First-principles data

We ran r2SCAN on Ar_i at the 30° Shockley partial in silicon [Fd3̄m, No. 227] (Burgers vector 1/6⟨112⟩, line along ⟨110⟩, glide plane (111), core structure: glide set, with its core atoms paired along the line, one defect per 15.4 Å of line) and found that its Ar nearest-neighbour distance at the dislocation core (q = 0) is 2.75 Å, its Löwdin Q(Ar), core site, charge state 0 is 0.18 e, its distance from the dislocation core center to the most stable site, q = 0 is 0.1 Å and its excess Voronoi cell volume in the defect-free core at its preferred segregation site (charge state 0) is 3.2 %.